zinc-blende AlP in F-43m, V_P, charge +1 / PBEsol (remark: a lower structure may have been missed; this charge state may not be the stable one) / d(vac–Al) for the 4 Al atoms closest to the vacancy 2.31 Å